First-principles data

At the optB88-vdW on rev-vdW-DF2 geometries level, an ordered monolayer of the amine C8H19N (R-NH2 → RNH2*, R = octyl) on clean α-Al2O3(0001) surface (2.56 molecules/nm², 1 per cell) (remark: not checked against measurements) shows a monolayer formation energy per molecule from the uncoated substrate and the vapor (negative values favorable) of -2.72 eV.

According to rev-vdW-DF2, an ordered monolayer of the aminosilane C10H17NSi (O-H* + R-SiMe2(NMe2) → O-SiMe2R* + HNMe2, R = phenyl) on hydroxylated (0001) surface of α-quartz SiO2 (geminal silanols, 9.7 OH/nm²) (2.44 molecules/nm², 2 per cell) (remark: not checked against measurements) has a monolayer formation energy per molecule from the uncoated substrate and the vapor (negative values favorable) of -0.74 eV and a grafting energy per unit area from the vapour onto the ungrafted surface (negative = favourable) of -1.8 eV/nm².

At the BEEF-vdW on rev-vdW-DF2 geometries level, an ordered monolayer of the carboxylic acid C3H6O2 (R-COOH → RCOO* + H*, R = ethyl, H* on a surface anion) on bare (101)-oriented anatase TiO2 substrate (3.45 molecules/nm², 2 per cell) (remark: not checked against measurements) shows a monolayer formation energy per molecule from the uncoated substrate and the vapor (negative values favorable) of -1.02 eV.

According to r²SCAN+rVV10 on rev-vdW-DF2 geometries, an ordered monolayer of the carboxylic acid C7H6O2 (R-COOH → RCOO* + ½ H2, R = phenyl) on pristine (100) face of TiN (3.74 molecules/nm², 1 per cell) (remark: not checked against measurements) has a monolayer formation energy per molecule from the uncoated substrate and the vapor (negative values favorable) of -2.84 eV and a bare-surface work function Φ0 of 2.80 eV.